DFT results

Compound & Symmetry & Theory & E$_{form}$ [eV atom⁻¹] \\
\hline
TaCo$_2$ & Fd-3m & TM & -0.21 \\